Calculated properties

formula  symmetry  system  theory  remark  result
amorphous Si3N4 with 4.3 NH2 and 4.3 NH per nm²  -  band of the symmetric N-H stretch of NH2 bonded to Si (the higher in wavenumber of 2 such; one mode per cell) at the reacting site after the step N-H* + SiMe3(NMe2) → N-SiMe3* + HNMe2, 1.2 nm² cell  rev-vdW-DF2  one small patch, and a learned potential made the glass; the product may have lower forms  mean length of the stretching bonds 1.022 Å
aqueous cleavage of the Si-O bond of Si(CH3)(OH)2-OSiH3 (a cluster model of a low-k organosilicate) by acetic acid  -  microsolvated by 3 extra waters, 1 mol/L etchant, associative route  ωB97M-V/SMD//B3LYP-D4  this method missed its lab check  gas-phase electronic part of the Gibbs energy barrier at 25 °C 2.5 kJ/mol; continuum solvation part of the Gibbs energy barrier at 25 °C 19.7 kJ/mol; zero-point part of the Gibbs energy barrier at 25 °C 6.3 kJ/mol; thermal enthalpy part of the Gibbs energy barrier at 25 °C -0.3 kJ/mol; entropic (-TΔS) part of the Gibbs energy barrier at 25 °C 53.8 kJ/mol
Sc on Hf's site near the interface of monoclinic HfO2(001) on amorphous SiO2  -  1.1 Å into the monoclinic HfO2 from interface 2, at a site bonded to 7 O  DFT-HSE06  one site in one model; a metastable level; this method missed its lab check; includes rebonding  vertical level above valence band of monoclinic HfO2 (charge 0 to -1) 3.14 eV; relaxation energy after the vertical transition (charge 0 to -1) 1.86 eV; vertical level above valence band of monoclinic HfO2 (charge -1 to 0) 0.15 eV; relaxation energy after the vertical transition (charge -1 to 0) 1.12 eV; mass-weighted displacement ΔQ between the charge states (0/-1) 4.5 amu^½ Å
ordered Hf0.5Zr0.5O2  Pc, #7  Al at the Hf position neighboring Ta at the Hf position, polar orthorhombic phase, Hf and Zr in alternate (001) planes, charge -1, spin 1/2, about C1 symmetry, nucleus: Zr with 7 O at 2.02 to 2.31 Å, 3.43 Å from the atom with the most spin  DFT-HSE06  hardly checked against measurements for such a metal; the isotropic part is numerically unsure by about 3 MHz; the isotropic part lacks core polarization  principal ⁹¹Zr hyperfine value (smallest in size) -6.36 MHz; principal ⁹¹Zr hyperfine value (middle in size) -6.73 MHz; principal ⁹¹Zr hyperfine value (largest in size) -8.01 MHz
H at an interstitial site in amorphous In-Nb oxide (In:Nb = 5:1 at. ratio)  -  average over sites  DD-PBE0 + transition-state theory with r2SCAN prefactors  a learned potential made the glass; not checked against measurements; in r2SCAN it would probably ionise first at some sites  log10 of the lowest-barrier hop's rate per second (charge -1, H moves among the metals, at 100 °C) 0.2; log10 of the lowest-barrier hop's rate per second (charge -1, H moves among the metals, at 250 °C) 3.8; log10 of the lowest-barrier hop's rate per second (charge -1, H moves among the metals, at 400 °C) 5.8
reaction Al(CH3)* → Al* + CH3* on Al-terminated Al3Ta(110) precovered with 17.2 Al per nm²  -  supercell area of 1.4 nm²  r2SCAN+rVV10//rev-vdW-DF2  this method puts whole depositions too far uphill; the surface itself rearranges  reaction energy (each species adsorbed separately) 0.90 eV
the gas-phase protolysis Ru(Me-amd)2(CO)2 + H2O2 → Ru(Me-amd)(OOH)(CO)2 + HMe-amd  -  HMe-amd: N,N'-dimethylacetamidine, Me-amd: N,N'-dimethylacetamidinate  transition-state theory with Eckart tunneling on PBE0-D3(BJ)//ωB97X-D3(BJ)  the same calculation in ωB97M-V missed its lab check on rates  log10 of the rate constant in cm³ molecule⁻¹ s⁻¹ (100 °C, high-pressure limit) -19.4; log10 of the rate constant in cm³ molecule⁻¹ s⁻¹ (200 °C, high-pressure limit) -18.5; log10 of the rate constant in cm³ molecule⁻¹ s⁻¹ (300 °C, high-pressure limit) -17.8; log10 of the rate constant in cm³ molecule⁻¹ s⁻¹ (400 °C, high-pressure limit) -17.3
reaction Mo(PhMe)2* + O* → Mo(cyclo[C(CH2)CHCHCHCHCH])(PhMe)* + OH* on Mo(110) precovered with 9.1 O per nm²  -  supercell area of 1.75 nm²  harmonic transition-state theory on RPBE//rev-vdW-DF2  includes a transfer of charge that depends on the cell, and is probably overstated; the barrier may be too high, as the path starts above the reactants' lowest state; may be too fast, as any rise to the separated fragments isn't counted  log10 of the forward rate constant in s⁻¹ (200 °C, per site at unit coverages) -18.3; log10 of the forward rate constant in s⁻¹ (300 °C, per site at unit coverages) -13.0; log10 of the forward rate constant in s⁻¹ (400 °C, per site at unit coverages) -9.3
4H-SiC  P63mc  S on C's site next to interstitial C, on the quasi-cubic site of C, net spin 1 μB at charge +3 and 0 μB at charge +2, in a metastable form at charge +2  HISS  the pair isn't bound at some charges; from an extrapolated curve; such barriers missed their lab check, and real ones can be far lower  classical capture barrier from the configuration-coordinate curves (hole capture at charge +2) 0.01 eV
baddeleyite (zirconium dioxide)  -  Ga at the Zr position neighboring Ga at the Zr position, lowest formation energy configuration for each q  DFT-r2SCAN  its two charges lie on unlike sites or axes; not checked against measurements  transition level above valence band (0/-2) 0.77 eV; pressure coefficient of the transition level's height above the valence band (0/-2) 3 meV/GPa; pressure coefficient of the transition level's depth below the conduction band (0/-2) -3 meV/GPa
reaction Si2Cl6* → SiCl2SiCl3* + Cl* on Si-terminated CoSi2(111) precovered with 2.7 (EtCp) per nm²  -  supercell area of 1.49 nm²  harmonic transition-state theory on RPBE//rev-vdW-DF2  the barrier may be too high, as the path starts above the reactants' lowest state; the layer rearranges into a higher form than its reference, and a lower one may exist; the barrier may be too low, as DFT didn't follow the whole path; may be too fast, as any rise to the separated fragments isn't counted; the reactant is unbound in this method, so this means little  log10 of the forward rate constant in s⁻¹ (200 °C) -15.2; log10 of the forward rate constant in s⁻¹ (300 °C) -10.2; log10 of the forward rate constant in s⁻¹ (400 °C) -6.7
Ruddlesden-Popper Sr5Ti4O13 with 2 La for Sr and 2 Na for Sr in 2 formula units  -  lowest arrangement found, stress-free, space group P1, the ideal Ruddlesden-Popper cell's axes a ≤ b, single domain at 0 K and fixed strain  r2SCAN+rVV10 with PBEsol's Born charges and ε∞  this method missed its lab check; a very soft mode makes the permittivity uncertain along one axis; its symmetry isn't settled; its force constants are noisier than usual  lower bound on the mean static permittivity 100; lower bound on the static permittivity along a 140; lower bound on the static permittivity along b 130; lower bound on the static permittivity along c 26.0
monoclinic HfO2  P21/c  F on O's site next to Mg on Hf's site, charge 0, spin 1/2, on the O site with 3 Hf at a mean 2.08 Å, about C1 symmetry, nucleus: O with 3 Hf at 2.04 to 2.18 Å, 2.64 Å from the atom with the most spin  DFT-HSE06  this charge is never the stable one  isotropic ¹⁷O hyperfine coupling a -13.9 MHz; axial ¹⁷O hyperfine coupling b (A∥ = a + 2b) -10.8 MHz; net spin on the atom (in its Voronoi cell) 0.061 electrons; net s spin on the atom (in its PAW sphere) 0.002 electrons; net p spin on the atom (in its PAW sphere) 0.055 electrons
diffusion of the pair of substitutional P and a vacancy on Si sites along the coincidence interface of tetragonal MoSi2(110) with Si-terminated 3C-SiC(111)  -  matched at 4:9 surface cells, rotated by 0.1°, SiC strained by -2% and -2.3%  DFT-PBEsol  the same calculation in r2SCAN missed its lab check; an idealized interface  migration barrier (along [-111]) 1.51 eV; migration barrier (in the plane, perpendicular to [-111]) 1.51 eV; migration barrier in the easiest direction minus the bulk's 0.69 eV; migration barrier in the easiest direction minus the bulk's, plus the segregation energy 0.02 eV
Si on C's site near the interface of nitrided SiO2 on the polar faces of 4H-SiC  -  0.4 Å into the 4H-SiC from interface 2, the C face, (000-1), of 4H-SiC against nitrided SiO2, at a site bonded to 1 O + 3 Si  TASK  one site in one model; includes a wider rearrangement of the stack; not converged with the cell's size; the same calculation in HSE06 missed its lab check  effective correlation energy U (charge +1) 0.52 eV
In-Ga-Zn oxide (amorphous, 1:1:4 metal atomic ratio)  -  Zn atom (bonded to 4 O and 1 H; to 4 O without the defect; 2.17 Å from the defect) at interstitial H (charge -1; as H on metal; nearest metals Zn at 1.9 Å, In at 1.9 Å, Zn at 2.2 Å, Zn at 2.5 Å and Zn at 3.2 Å)  DFT-r2SCAN  not checked against measurements; a learned potential made the glass; usually not the lowest form at this charge; includes a lasting rearrangement of the glass; without the cell's charged background, about 0.2 eV higher per unit of positive charge; with the core hole its sign may differ  initial-state Zn 1s binding-energy shift (relative to its element's mean in the defect-free film) -0.27 eV; initial-state Zn 1s binding-energy shift (relative to the same atom without the defect) -0.30 eV
amorphous In-Ga-O with In:Ga = 1:1  -  Ga atom (bonded to 4 O at 1.84 to 1.89 Å), non-defective cell, melt-quench realization 8  r2SCAN with semicore states  such values missed their lab check; a learned potential made the glass  quadrupole coupling C_Q of ⁷¹Ga 20.4 MHz
a-SiO2 with 4.1 surface OH sites per nm²  -  band of the C-C stretch of CH3 bonded to C (mixed with the N-C stretch of CH3 bonded to N; N-C stretch of CH2 bonded to C and N; the higher in wavenumber of 2 such; one mode per cell) at the reacting site after the step O-H* + (O)2Hf(NEtMe)2* → (O)3Hf(NEtMe)* + HNEtMe (earlier: Hf(NEtMe)4 binds at O-H and loses NEtMe as HNEtMe, then the grafted group loses NEtMe as HNEtMe to another O-H), 1.5 nm² surface cell  DFT-PBEsol  one small patch, and a learned potential made the glass; the product may have lower forms  mean length of the stretching bonds 1.521 Å
cubic HfC (hafnium monocarbide)  Fm-3m, #225  Sb in solid solution, chemical potentials bounded by the elemental phases or spontaneous vacancy formation, competing compounds not considered  RPBE on r2SCAN geometries  the same calculation in r2SCAN missed its lab check  equilibrium activation energy of diffusion by C vacancies, from its most stable site (Hf-rich) 3.43 eV; equilibrium activation energy of diffusion by C vacancies, from its most stable site (C-rich) 5.88 eV
C-on-O substitutional defect near the amorphous HfO2/amorphous In3GaZn2O8 heterointerface  -  2.5 angstroms inside the In3GaZn2O8 (amorphous) from interface 1  HISS  one site in one model; one charge is only metastable; includes a wider rearrangement of the stack; its depth differs with its charge; the same calculation in HSE06 missed its lab check  transition level above valence band of amorphous In3GaZn2O8 (+2/+1) 4.21 eV
Ga2O3 in the amorphous phase  -  Ga atom (bonded to 4 O; 3.27 Å from the defect) at an O vacancy holding one H (charge +1; as H on metal; the missing O was bonded to 3 Ga; nearest metals Ga at 1.8 Å, Ga at 2.1 Å, Ga at 2.4 Å, Ga at 3.2 Å and Ga at 3.5 Å)  DFT-r2SCAN  such values missed their lab check; a learned potential made the glass; the sign means little, as η is near 1  quadrupole coupling C_Q of ⁷¹Ga -18.0 MHz; field-gradient asymmetry η 0.95
clean (111) surface of copper  -  O atom (bonded to P, and to Cu of the surface) of intact adsorbed POCl3, adsorbed at a surface density of 1.14 × 10¹⁴ per cm²  r2SCAN+rVV10  at best metastable, as a reacted form is lower  bond length O-P 1.47 Å; bond length O-Cu (to the surface) 2.20 Å; height above the adsorbate-free surface's top heavy atom 2.3 Å
glassy HfOF2  -  reaction Hf* + 4 F* + 2 HI(g) → Hf vacancy + HfF2I2(g) + 2 HF(g) at a top Hf atom (originally bonded to 6 F), 1.39 nm² supercell  ωB97M-V//r2SCAN+rVV10  r2SCAN+rVV10 missed its lab check on which materials etch; one site of one small amorphous model  overall reaction energy per atom removed 3.72 eV
reaction of H3PO4 with Si(OH)(GeH3)3 in aqueous solution to form H2O and Si(GeH3)3(OP(O)(OH)2)  -  undissociated solutes at 1 mol L⁻¹ in pure water, no explicit solvent molecules  ωB97M-V/C-PCM//B3LYP-D4  checked against only a few measurements  Gibbs energy of reaction at 25 °C 11.8 kJ/mol
W(100) + 20.0 F/nm² (adsorbed on the bare surface)  -  removal of one surface atom as WF4(g), 0.80 nm² supercell  RPBE//r2SCAN+rVV10  not checked against measurements; a rebuilt layer, which a real surface needn't reach; an upper bound; r2SCAN+rVV10's magnetism here may be an artefact  removal energy (at the easiest site found, with any ligands taken from the surface) 1.37 eV
CHOH adsorbed on the Al/Ru-terminated RuAl(110) surface  -  -  optB88-vdW//rev-vdW-DF2  the same calculation in rev-vdW-DF2 missed its lab check  formation energy (against CH4(g), H2O(g) and H2(g)) 0.98 eV
Si-rich hydrogenated amorphous silicon nitride (a-SiN:H, 13 at.% H, Si52N56H16 supercell)  -  reaction Si-H + H2 → Si-H + H2 of one molecule with one Si-H bond, on average for 3 bonds taken as representative  r2SCAN+rVV10  this method missed its lab check on reaction energies; the glass is a bond-switching model; an exchange, so it measures only a rearrangement of the glass  reaction energy (from the free gas and the empty glass, with the by-product removed to the gas, negative if favourable) 0.00 eV
O3 on CO-precovered Rh(111) (9.9 CO/nm²)  -  supercell area of 1.01 nm²  r2SCAN+rVV10//rev-vdW-DF2  the same calculation in rev-vdW-DF2 missed its lab check on clean surfaces; it may split as it lands; the slab's lower magnetic state isn't used  adsorption energy (negative if bound) -2.53 eV
gaseous CClI2  -  name: chlorodiiodomethyl radical  G0W0@ωB97X-D3(BJ)//ωB97X-D3(BJ)  not checked against measurements  binding energy of occupied level 13 (counted from the highest, with levels of like energy grouped) 15.0 eV; binding energy of occupied level 14 (counted from the highest, with levels of like energy grouped) 18.2 eV; binding energy of occupied level 15 (counted from the highest, with levels of like energy grouped) 18.8 eV; binding energy of occupied level 16 (counted from the highest, with levels of like energy grouped) 21.9 eV; binding energy of occupied level 17 (counted from the highest, with levels of like energy grouped) 23.3 eV; binding energy of occupied level 18 (counted from the highest, with levels of like energy grouped) 27.3 eV
amorphous In-Ga-Zn oxide (In:Ga:Zn = 2:1:1)  -  Zn atom (bonded to 4 O at 1.89 to 2.01 Å), defect-free, quenched sample 8  LAK on r2SCAN geometries  such values missed their lab check; a learned potential made the glass  quadrupole coupling C_Q of ⁶⁷Zn -20.6 MHz
CuAu-ordered Ga0.5Al0.5As  -  Pd interstitial, atomically ordered alloy  r2SCAN with HSE06 band edges  a lower state may be missing; a further charge may be stable  highest stable charge 1 e; lowest stable charge 0.00 e
6-atom In cluster on bare β-Mo2N(001)  -  non-reacted adsorption configuration  DFT-PBEsol  the same calculation in r2SCAN+rVV10 missed its lab check; a larger cell may hold a lower, longer shape  energy of the heaped or upright form less the flat-lying form 0.45 eV